Computed values

When the (10-11) surface of AlB2-type ZrB2 (space group P6/mmm) (12.9 Å film) is calculated with HSE06, the electronic density of states near the Fermi level (within about 0.2 eV) is 0.159 states/eV per atom. We ran MACE-MPA-0 (machine-learned potential) on neutral V_Si in Ca2 Ge1 Ir2 Si1 (space group P4mm) (pure-element reservoirs, 24-atom supercell) and found that its defect formation energy is 3.10 eV. We ran r2SCAN+SOC on neutral V_Rh in Ca1 Mg2 Rh1 (space group Pnma) (32 atoms per supercell) and found that its electronic density of states near the Fermi level (within about 0.4 eV) is 0.491 states/eV per atom. We ran HSE06 on a (100)-oriented surface of As1 Fe2 Ni1 (space group I4/mmm) (d_slab = 7.0 Å) (remark: doubtful: the cells may be in different spin or electronic states, so their differences needn't come from the stated change) and found that its magnetic moment per atom is 1.51 Bohr magnetons per atom. When P4 S3 Sc8 Se1 (space group Fmm2) is calculated with SG4, the electronic density of states near the Fermi level (within about 0.4 eV) is 0.368 states/eV per atom. When Cr3 W2 (space group C2/m) is calculated with HSE06 (remark: doubtful: it includes the strain energy of another functional's geometry), the formation energy from the elements is 0.71 eV per atom. When Co_Ga (site 2 of 2) in monoclinic Ga2Se3 (site fraction 1/12) is calculated with r2SCAN, the energy of substitution is 1.69 eV. We ran HSE06 on neutral V_Ru in As1 Mg1 Ru1 (space group P4/nmm) (pure-element reservoirs, 24-atom supercell) (remark: doubtful: it includes the strain energy of another functional's geometry) and found that its defect formation energy is 0.96 eV.